Calculated properties

| Crystal | Symmetry | Case | Theory | Remark | ¹⁷⁷Hf isotropic hyperfine parameter a_iso [MHz] | ¹⁷⁷Hf anisotropic hyperfine parameter b (A∥ = a + 2b) [MHz] |
|---|---|---|---|---|---|---|
| HfO2 (hafnium(IV) oxide) | Pca21, #29 | Sr on the Hf site (Sr_Hf), charge -1, spin 1/2, about C1 symmetry, nucleus: Hf with 7 O at 2.02 to 2.27 Å, 4.0 Å from the atom with the most spin | r2SCAN on HSE06 geometries | this charge is never the stable one; the electron may be partly the host's own; the isotropic part lacks core polarization | 14.6 | 4.99 |
| HfZrO4 (hafnium zirconate) | Pc, #7 | F on the O site next to Mg on the Hf site (F_O–Mg_Hf), polar orthorhombic phase, Hf and Zr in alternate (001) planes, charge 0, spin 1/2, on the O site with 1 Hf and 2 Zr at a mean 2.11 Å, about C1 symmetry, nucleus: Hf with 7 O at 2.02 to 2.26 Å, 2.26 Å from the atom with the most spin | HSE06 | this charge is never the stable one; the isotropic part lacks core polarization | -14.9 | -0.58 |
| wurtzite AlN | P63mc | C on N's site next to Hf on Al's site, charge -1, spin 1/2, about Cs symmetry, nucleus: Hf with 1 C at 2.05 Å and 3 N at 2.06 to 2.14 Å, part of the defect and with the most spin | r2SCAN on HSE06 geometries | hardly checked against measurements for such a metal; the orbital term is left out, and may be large; the isotropic part lacks core polarization | 95.7 | 22.3 |